Simulation summary

[revPBE+D3(BJ)] AlInGa2Sb4 (space group P-42m) (remark: doubtful: it includes the strain energy of another functional's geometry): energy of mixing from Al3InSb4 and InGa3Sb4 in the P-43m structure = 2.153 meV/atom